Simulation summary

We ran hybrid DFT (HSE06) on a vacant Te site in rhombohedral InTe in R3m (site 3a at 0 0 0.49) and found that its (0/−) defect level above the top of the valence band is 0.60 eV, its (0/−) defect level below the bottom of the conduction band is 0.42 eV, its (−/2−) defect level above the top of the valence band is 0.75 eV and its (−/2−) defect level below the bottom of the conduction band is 0.27 eV.
We ran hybrid DFT (HSE06) on a (10-11) slab of rhombohedral TlBiTe2 in R-3m (outermost layer a half-occupied layer of Bi, subsurface Te, from the bulk band edges) and found that its valence band maximum below the vacuum level is 4.45 eV.
We ran r2SCAN+rVV10 with HSE06 band edges on a Sn-on-Be antisite defect in tetragonal BeCdSn2As4 in I-4 (remark: further charges may be stable) and found that its (2+/+) defect level above the top of the valence band is 0.81 eV, its (2+/+) defect level below the bottom of the conduction band is 0.02 eV, its (+/0) defect level above the top of the valence band is 0.83 eV and its (+/0) defect level below the bottom of the conduction band is 0.01 eV.
We ran hybrid DFT (HSE06) on Va_Hf-mediated Nb_Hf diffusion in polar orthorhombic HfO2 (q = -3) (remark: The r2SCAN search in the smaller supercell gave a path whose top lies 0.3 eV above this path's highest saddle in that same cell) and found that its migration energy (Em) parallel to [0 0 1] is 2.63 eV and its highest transition-state energy among solute hops is 2.63 eV.
When a vacant Bi site in orthorhombic Ca2BiVO6 in Cmc21 (in the growth that favours it most) is calculated with r2SCAN with HSE06 band edges, the ΔHf (EF = E_VBM + Eg/2) is 3.12 eV.
We ran DFT (r2SCAN) on a neutral Mn vacancy in Mn3GeC in I4/mcm (site 4a at 0 0 0.25, Mn-rich) and found that its formation energy E_f is 1.62 eV.
We ran DFT (r2SCAN) on Cl on S's site next to interstitial H in zinc-blende ZnS in F-43m (remark: Cl_S–H_i(+2) is lower with its parts further apart) and found that its metastable (2+/+) defect level above the top of the valence band is 1.64 eV.
When a (210) slab of cubic ordered In0.25Ga0.75Sb in P-43m (outermost layer a half-occupied layer of InGa, subsurface Sb, from the bulk band edges) is calculated with r2SCAN+rVV10, the E_vac − E_CBM is 4.37 eV.